DFT results

WCl<sub>6</sub> adsorbed on a β-Si<sub>3</sub>N<sub>4</sub>(0001) surface terminated with 6.0 NH<sub>2</sub> nm⁻² and 6.0 NH nm⁻², coverage 0.67 per nm², intact / RPBE-D3//r2SCAN+rVV10 (remark: not checked against measurements; its spin isn't that in which it was relaxed; the gap nearly closes, so it's sensitive to the cell and method) / adsorption energy (negative if bound) -0.86 eV
AlH2(Me-amd) adsorbed on Al-terminated RuAl(100), Me-amd: N,N'-dimethylacetamidinate / r2SCAN+rVV10//rev-vdW-DF2 (remark: the same calculation in rev-vdW-DF2 missed its lab check) / adsorption energy (negative if bound) -2.73 eV / formation energy (against Al(s), CH4(g), NH3(g) and H2(g)) 2.03 eV
SiH4 adsorbed on fluorinated rutile SnO2(110), with 4.7 terminal F and 4.7 bridging F per nm², coverage 0.78 per nm², intact / RPA+rSE@PBEsol//r2SCAN+rVV10 (remark: not checked against measurements; probably bound too strongly, as single excitations are large; depends on the slab's thickness; at best metastable, as a reacted form is lower in r2SCAN+rVV10) / adsorption energy (negative if bound) -0.22 eV
SiH(NMe2)3 adsorbed on a free sheet of graphene, coverage 0.77 per nm², intact / r2SCAN+rVV10 (remark: not checked against measurements) / adsorption energy (negative if bound) -0.57 eV